Calculated properties

When a tetragonal P4mm PbZr0.5Ti0.5O3(001) ferroelectric capacitor with Ir(001) electrodes under short-circuit boundary conditions (16 cation planes thick, ending in (Zr,Ti)O2 below and PbO above, ordered alloy, fcc Ir strained to fit the film, abrupt single-domain model, polarized toward the top interface, at the interface that the polarization points toward) is calculated with r2SCAN+rVV10 (remark: not checked against measurements), the areal density of contacts between lead in the film and iridium in the electrode is 6.3 per nm², the shortest distance from a film lead atom to an electrode iridium atom is 2.71 angstrom and the mean separation of film Pb and electrode Ir atoms in contact across the interface is 2.71 angstrom.